Simulation summary

Within r²SCAN, Al2CuPd4Zn (space group Cmmm, No. 65) is found to have a formation energy from the elements of -0.7 eV atom⁻¹. Al8CuIr3 (space group P422, No. 89) was studied in GGA-PBEsol, where its formation energy from the elements equals -0.5 eV atom⁻¹. PdZn2 (space group P-3m1, No. 164) was studied in SevenNet-0 (machine-learned potential), where its formation energy from the elements equals -0.3 eV atom⁻¹. Within rev-vdW-DF2, Cd4ZnS4Se (space group R3m) is found to have a formation energy from the elements of -0.7 eV atom⁻¹. InNZr2 (space group R-3m, No. 166) was studied in r2SCAN-L, where its formation energy from the elements equals -1.1 eV atom⁻¹. AgCdCl6NaPb (space group R3, No. 146) was studied in r2SCAN+D3(BJ) (remark: doubtful: it includes the strain energy of another functional's geometry), where its formation energy from the elements equals -1.4 eV atom⁻¹. Within PET-OMat-S (machine-learned potential), Ag3CaSi2 (space group P6/mmm, No. 191) is found to have a formation energy from the elements of 0.0 eV atom⁻¹. Within r2SCAN+rVV10, CoNiSn4 (space group P4/mmm, No. 123) is found to have a formation energy from the elements of -0.1 eV atom⁻¹. ordered Mg0.5Zn0.5Se0.75Te0.25 (space group Cm, No. 8) was studied in WC (remark: doubtful: it includes the strain energy of another functional's geometry), where its formation energy from the elements equals -0.8 eV atom⁻¹. Within PET-OMat-S (machine-learned potential), Ge2Pb3Sn (space group P3m1, No. 156) is found to have a formation energy from the elements of 0.2 eV atom⁻¹. BeCd3Se4 (space group P-43m, No. 215) was studied in r²SCAN, where its formation energy from the elements equals -0.8 eV atom⁻¹. In experiments on TeZn (F-43m), the formation enthalpy is -30 kcal/mol (298 K). zinc-blende TeZn was studied in SOGGA, where its formation energy from the elements equals -0.4 eV atom⁻¹. ordered Mg0.25Zn0.75S0.75Se0.25 (space group Cm, No. 8) was studied in GGA-PBEsol, where its formation energy from the elements equals -0.9 eV atom⁻¹. I2PtTe (space group P21/m, No. 11) was studied in r2SCAN+rVV10, where its formation energy from the elements equals -0.5 eV atom⁻¹. Within GGA-PBEsol, Ca2CdPd2 (space group Immm, No. 71) is found to have a formation energy from the elements of -0.6 eV atom⁻¹. GaHf2Nb (space group P4/mmm, No. 123) was studied in r²SCAN, where its formation energy from the elements equals -0.3 eV atom⁻¹. Within LDA, RbS4TlY2 (space group P-6m2, No. 187) is found to have a formation energy from the elements of -1.9 eV atom⁻¹. Within GGA-PBEsol, Br3ClK2Pd (space group Amm2, No. 38) is found to have a formation energy from the elements of -1.3 eV atom⁻¹. BrF4Na (space group I-4, No. 82) was studied in GGA-PBEsol, where its formation energy from the elements equals -1.6 eV atom⁻¹. As measured, Cu3Zn (phase not stated) has a formation enthalpy of -30.1 kJ/mol (298 K). Cu3Zn (space group P-6m2, No. 187) was studied in rMS-RPBEl, where its formation energy from the elements equals 0.0 eV atom⁻¹. chalcopyrite CuGaS2 (space group I-42d, No. 122) was studied in r2SCAN+D3(BJ)-ATM, where its formation energy from the elements equals -0.8 eV atom⁻¹. AgLi2Y3 (space group P4/mmm, No. 123) was studied in GGA-PBEsol, where its formation energy from the elements equals 0.0 eV atom⁻¹. Within r²SCAN, KLi2AsBr6 (space group R-3) is found to have a formation energy from the elements of -1.4 eV atom⁻¹. Within SevenNet-l3i5 (machine-learned potential), ZrTiV2N4 (space group Pmmm) is found to have a formation energy from the elements of -1.3 eV atom⁻¹. Ba2ZnSn (space group Fm-3m) was studied in GGA-PBEsol, where its formation energy from the elements equals -0.4 eV atom⁻¹. beta-Y2Si2O7 (space group C2/m) was studied in r2SCAN+D3(BJ), where its formation energy from the elements equals -3.5 eV atom⁻¹. Within HSE, HgK2O4Pb (space group P2/m, No. 10) is found to have a formation energy from the elements of -0.9 eV atom⁻¹. N3OTi4 (space group Cmmm, No. 65) was studied in HSE, where its formation energy from the elements equals -2.0 eV atom⁻¹. Within HSE, InSc8ZnZr2 (space group I4/mmm, No. 139) is found to have a formation energy from the elements of -0.1 eV atom⁻¹. CuPd6Pt (space group Fm-3m, No. 225) was studied in optB86b-vdW, where its formation energy from the elements equals -0.1 eV atom⁻¹. ZrSi2C3 (space group Imm2) was studied in GGA-PBEsol, where its formation energy from the elements equals -0.1 eV atom⁻¹. ordered Ga2.5Al1.5N3As (space group P3m1, No. 156) was studied in HSE, where its formation energy from the elements equals -0.5 eV atom⁻¹.